DFT results

Na2Se5 (space group C2/m, #12) by evGW0@r²SCAN → strong optical absorption onset E_onset at 10 μm⁻¹ 2.144 eV, optical reflectivity at a wavelength of 589 nm 35.28 %, index of refraction at 589 nm 3.878, imaginary part of the refractive index at 589 nm 0.417, index of refraction at 193 nm 1.471, imaginary part of the refractive index at 193 nm 1.482